DFT results

Compound	Space group	System	Method	E_vac − EF [eV]
Y-Pd-Bi compound YPdBi2	P4/nmm, No. 129	(100)-oriented surface, slab thickness = 9.2 Å	r2SCAN	3.93